DFT results

Task: estimate the DFT-r2SCAN result for Ba4As2BrI [No. 166].
Answer: lowest optical phonon at the zone centre (negative if imaginary) 29.49 cm⁻¹, mean electronic relative permittivity 5.344 and long-wavelength refractive index (mean over directions) 2.312

Task: estimate the DFT-PBEsol result for L12 CoPd3.
Answer: volume 13.7 Å³ per atom